Simulation summary

a near-interface Si dangling bond backed by three N, Si3N4 on the polar faces of GaN (1.0 Å into the amorphous Si3N4 from interface 2, the N face, (000-1), of GaN against Si3N4, total charge 0, reaction: Si• + H2 → Si-H + H) was studied in LC-ωPBE + transition-state theory with a kT/h prefactor (remark: one path at one site in one model; not checked against measurements), where its log10 of the zero-point-energy-corrected forward reaction frequency in Hz (s⁻¹) at 125 °C equals 7.4 and its log10 of the zero-point-energy-corrected forward reaction frequency in Hz (s⁻¹) at 400 °C equals 9.9.

a regular Si-O bond near the interface of nitrided SiO2 on 4H-SiC(11-20) (0.7 Å into the amorphous SiO2 from interface 1, total charge 0, reaction: Si-O + HF → Si-F + H-O) was studied in HISS + transition-state theory with a kT/h prefactor (remark: one path at one site in one model; an end point may not be fully relaxed; not checked against measurements), where its log10 of the zero-point-energy-corrected forward reaction frequency in Hz (s⁻¹) at 125 °C equals -1.2 and its log10 of the zero-point-energy-corrected forward reaction frequency in Hz (s⁻¹) at 400 °C equals 4.8.

Within HSE06 + transition-state theory with a kT/h prefactor, germanium dangling bond with two Ge neighbors and one O neighbor, near the interface between Ge(001) and GeO2 (0.9 Å into the Ge from interface 1, total charge 0, reaction: Ge-H + H′2 → Ge-H′ + HH′) (remark: one path at one site in one model; an end point may not be fully relaxed; more than one step, with one saddle converged; not checked against measurements) is found to have a log10 of the zero-point-energy-corrected forward reaction frequency in Hz (s⁻¹) at 125 °C of -18.7, a log10 of the zero-point-energy-corrected forward reaction frequency in Hz (s⁻¹) at 400 °C of -5.6, a log10 of the backward rate constant in s⁻¹, including ZPE correction, at 125 °C of -21.3 and a log10 of the backward rate constant in s⁻¹, including ZPE correction, at 400 °C of -7.1.

Within HISS + transition-state theory with a kT/h prefactor, oxygen atom at a regular site near the amorphous Al2O3/amorphous InGa3Zn2O8 interface (1.6 Å into the amorphous InGa3Zn2O8 from interface 2, total charge +1, reaction: O-H → H on another O, sought towards the channel's middle) (remark: one path at one site in one model; not checked against measurements) is found to have a log10 of the zero-point-energy-corrected forward reaction frequency in Hz (s⁻¹) at 125 °C of 6.1 and a log10 of the zero-point-energy-corrected forward reaction frequency in Hz (s⁻¹) at 400 °C of 9.1.